Simulation summary

At the DFT-HSE06 level, the oxygen vacancy with an added hydrogen atom near the interface of orthorhombic Hf0.5Zr0.5O2(100) deposited on amorphous SiO2 (0.3 Å into the orthorhombic Hf0.5Zr0.5O2 from interface 2) (remark: one site in one model; the passivant doesn't stay bonded at the defect; includes a wider rearrangement of the stack; its depth differs with its charge; not checked against measurements) shows a binding energy (positive if bound) relative to interstitial H 2.8 Å into the amorphous SiO2 (Fermi level at the CBM of orthorhombic Hf0.5Zr0.5O2) of -2.58 eV.